First-principles data

crystal & system & method & remark & binding energy to the wall (positive if they attract) [eV] & size of its energy difference between the two domains [eV] \\
\hline
a vacancy of O at the 180° domain wall on (010) in polar orthorhombic (Pca21) HfO2 & with the tetragonal pattern kept and the polar layers in register, at +1% biaxial strain across the polar axis, charge 0, defect at (0.25, 0.75, 0.25) of the non-polar parent's cell, 3-fold O site, one defect per 53 Å² of wall & r²SCAN+rVV10 & not checked against measurements & 0.071 & 0.001 \\